First-principles data

N on O's site with added H near the interface of amorphous SiO2 on amorphous InGaZnO4, 3.0 Å into the amorphous InGaZnO4 from interface 1 by HISS (remark: one site in one model; a metastable level in HSE06; the passivant doesn't stay bonded at the defect; includes a wider rearrangement of the stack; an unsure charge correction; its depth differs with its charge; the same calculation in HSE06 missed its lab check) -> +3/+2 trap level above the valence band edge of amorphous InGaZnO$_{4}$ 1.70 eV
substitutional nitrogen (N_O) near the interface in an amorphous Al$_{2}$O$_{3}$-on-InGaZnO$_{4}$ stack, both layers amorphous, d$_{int}$ = 0.2 Å (in a-InGaZnO$_{4}$, from interface #1) by TASK (remark: one site in one model; one charge is only metastable; includes a wider rearrangement of the stack; an unsure charge correction; its depth differs with its charge; the same calculation in HSE06 missed its lab check) -> +6/+5 trap level above the valence band edge of amorphous InGaZnO$_{4}$ -2.58 eV